Simulation summary

1. C3 Co1 N2 P1 Sr3 (Pm): DFT-PBEsol E_form -0.50 eV per atom
2. Ag2 Ir2 Ni3 Pt9 (I4/mmm): DFT-PBEsol E_form 0.03 eV per atom